DFT results

[ωB97M-V/SMD//B3LYP-D4] the second intermediate in the aqueous cleavage of the Ta-O bond of TaO(OH)2-OTaO(OH)2 (a cluster model of Ta2O5) by H3PO4, 1 further explicit water, etchant at 1 mol/L, a path on which the metal first binds the new group; at this point: with the bond whole and a new group other than water on the metal: Wiberg bond order (WBO) of the tantalum–oxygen bond to the leaving group = 0.59, IAO partial charge of the central Ta = 2.00 e, IAO charge q(O) of the leaving atom = -0.79 e
[ωB97M-V/SMD//B3LYP-D4] intermediate (IM) on the aqueous-phase pathway for Ta–O bond breaking by HF in the TaO(OH)2-OTaO(OH)2 cluster model of Ta2O5, no further explicit waters, etchant at 1 mol/L, a path on which the metal first binds the new group; at this point: with the bond whole and a new group other than water on the metal: Wiberg bond order (WBO) of the tantalum–oxygen bond to the leaving group = 0.87, IAO partial charge of the central Ta = 2.13 e, IAO charge q(O) of the leaving atom = -0.81 e, Ta-F Wiberg bond order (new bond) = 0.67